Computed values

Crystal & Symmetry & System & expt. & Method & Remark & Effective mass of electrons [m_e] \\
\hline
Mg2ZrTiNi4Bi4 & #82 & - & - & DFT-r2SCAN & doubtful & 1.18 \\
BaPbZr2O6 & R3 & - & - & DFT (LDA) & - & 1.28 \\
Ba2SiS4 & #40 & - & - & TASK & doubtful & 0.70 \\
SrPtWO6 & P312 & - & - & DFT (LDA) & - & 2.41 \\
In2CrAlO6 & #146 & - & - & OFR2 & - & 0.33 \\
HfSnO4 & #30 & - & - & DFT-HSE06 & - & 0.43 \\
BaPtTeO6 & #149 & - & - & HISS & - & 1.47 \\
Li12BiSb3 & #44 & - & - & DFT-PBEsol & - & 0.27 \\
BaSrTa2N2O4 & #8 & - & - & vdW-DF3-opt1 & - & 0.41 \\
WMo4S4Se6 & #8 & two-dimensional structure, number of layers: 1 & - & DFT (LDA) & - & 0.47 \\
Ca2MgWN4 & #31 & - & - & DFT-PBEsol & - & 1.29 \\
Cs2PbZn2S4 & C2/m & - & - & HSE03+SOC & - & 0.54 \\
PtAsN & #198 & - & - & DFT (LDA) & - & 0.34 \\
Lu3Te2SeH3 & R32 & - & - & PBEsol+D3(BJ) & doubtful & 0.21 \\
CaBi2O4 & #166 & - & - & DFT-HSE06 & - & 1.47 \\
lonsdaleite (C) & #194 & - & C (diamond, Fd-3m): electron mass = 0.386 m_e (single crystal, conductivity, time-resolved cyclotron resonance) & AM05 & - & 0.36 \\